- In5 O12 Sc3 in Ia-3d, No. 230: HSE calculated band gap 3.30 eV
- Ba3 Bi2 Mg1 O9 in P63/mmc, No. 194, (10-10) surface plane: r2SCAN+rVV10 surface energy 1.19 J/m²
- C2 N1 Zr6 in P-3m1, No. 164: r²SCAN net moment 0.00 μB per atom
- Ga8 Nb7 O32 P1 in Cm, No. 8, (110) surface plane: r²SCAN (remark: perhaps lowered by a distortion) surface energy 0.86 J/m²